Computed values

[a photovoltaic cell's simulation (drift-diffusion, with HSE06's gap and AMSET on r2SCAN's bands)] CuZnSiPSe₂ (I4̄2d, no. 122), light: 638, lifetime: 1, gap: HSE06, bands: semilocal: PCE under a 638 nm laser = 49.4 %, open-circuit voltage (VOC) at a laser wavelength of 638 nm = 1.38 V, Jsc/Pin (638 nm laser) = 469 mA/W, FF under 638 nm laser irradiation = 76 %